HSE12s gives trigonal MoRuIrO6 (P3m1) ((0001) plane strained biaxially by +1%) a D(E) averaged from about 0.2 eV below to about 0.2 eV above EF of 0.166 states/eV per atom, a spin polarisation in the vicinity of the Fermi level of 30.68 %, a largest local spin magnetic moment μ_spin of 1.402 Bohr magnetons, an E(ε) − E(0) of 3.870 meV atom⁻¹ and a mean biaxial stress (tension positive) of 6.511 GPa.
SG4 gives tetragonal V4MoC4 (I4/m) a D(E) averaged from about 0.2 eV below to about 0.2 eV above EF of 0.472 states/eV per atom.
PBEsol predicts that ZnLaPt2Al2 (P-3m1) has a D(E) averaged from about 0.2 eV below to about 0.2 eV above EF of 0.499 states/eV per atom, a Hill shear modulus of 32.71 GPa, a Young's modulus (Voigt–Reuss–Hill average) of 89.48 GPa, a C11 of 191.7 GPa, a C12 of 116.4 GPa and a C13 of 78.09 GPa.
rev-vdW-DF2 gives rhombohedral Ir2CoAl4 (R-3m) a D(E) averaged from about 0.2 eV below to about 0.2 eV above EF of 0.545 states/eV per atom.
LDA gives tetragonal ordered In0.5Ga0.5S (I4/mcm) (same cell size and shape as InAlS2) a D(E) averaged from about 0.2 eV below to about 0.2 eV above EF of 0.062 states/eV per atom.
LDA+SOC gives cubic TaFeNiAl (F-43m) (same cell size and shape as TaFeIrAl) a D(E) averaged from about 0.2 eV below to about 0.2 eV above EF of 1.047 states/eV per atom and a largest local spin magnetic moment μ_spin of 0.016 Bohr magnetons.
LDA predicts that tetragonal Sr2TiNbO6 (I4/m) (same cell size and shape as Sr2AlNbO6) has a D(E) averaged from about 0.2 eV below to about 0.2 eV above EF of 0.193 states/eV per atom.
HSE06 predicts that monoclinic AuInTe4 (C2/m) has a D(E) averaged from about 0.2 eV below to about 0.2 eV above EF of 0.100 states/eV per atom, a Hill shear modulus of 13.23 GPa, a Young's modulus (Voigt–Reuss–Hill average) of 33.96 GPa, an isotropic Poisson ratio (VRH) of 0.283, a longitudinal sound velocity vl (polycrystalline) of 2.439 km s⁻¹ and a transverse acoustic velocity vT in polycrystalline form of 1.341 km s⁻¹.
HSE06 gives tetragonal Ti4WRu (P4/mmm) a D(E) averaged from about 0.2 eV below to about 0.2 eV above EF of 1.111 states/eV per atom.
LDA predicts that trigonal CaYCo2Ge2 (P-3m1) has a D(E) averaged from about 0.2 eV below to about 0.2 eV above EF of 0.813 states/eV per atom.
r2SCAN+D4 gives fcc silver ((110) plane strained biaxially by -0.75%) a D(E) averaged from about 0.2 eV below to about 0.2 eV above EF of 0.253 states/eV per atom, a Fermi-surface average of vF of 14.83 10⁵ m/s, a direction-averaged ωp of 9.407 eV, a direction-averaged ρλ of 8.424 10⁻¹⁶ Ω m², an E(ε) − E(0) of 0.965 meV atom⁻¹ and a mean biaxial stress (tension positive) of -1.312 GPa. When unstrained Ag (Fm-3m) is measured, the plasma energy is 9.2 eV (Drude fit with constant interband permittivity).
r2SCAN predicts that orthorhombic WRh2 (Immm) has a D(E) averaged from about 0.2 eV below to about 0.2 eV above EF of 0.909 states/eV per atom, a Fermi-surface average of vF of 4.211 10⁵ m/s, a direction-averaged ωp of 6.454 eV and a direction-averaged ρλ of 6.785 10⁻¹⁶ Ω m².
optB86b-vdW predicts that monoclinic Ta2Nb2Pt (Cm) (uniaxial [010] strain of +3.6%) has a D(E) averaged from about 0.2 eV below to about 0.2 eV above EF of 0.825 states/eV per atom.
HSE06 gives WCrSi2C4 (P3m1) a D(E) averaged from about 0.2 eV below to about 0.2 eV above EF of 0.160 states/eV per atom, a spin polarisation in the vicinity of the Fermi level of 64.33 % and a largest local spin magnetic moment μ_spin of 2.311 Bohr magnetons.
r2SCAN-L predicts that orthorhombic YGe3 (Cmcm) ((010) plane strained biaxially by +2.4%) has a D(E) averaged from about 0.2 eV below to about 0.2 eV above EF of 0.343 states/eV per atom.
AM05 gives tetragonal Au8Sn (I4/mmm) (remark: doubtful) a D(E) averaged from about 0.2 eV below to about 0.2 eV above EF of 0.295 states/eV per atom.